## clean Si(100)-p(2×2) with buckled dimers, band of the wag of CH2 bonded to C and N (mixed with the umbrella of CH3 bonded to C; 3 modes per cell) at the reacting site after the step Hf(NEtMe)4 → Hf(NEtMe)3* + NEtMe*, slab model with a cell area of 1.2 nm²
rev-vdW-DF2 results
remark: the product may have lower forms
harmonic wavenumber (intensity-weighted mean): 1339 cm-1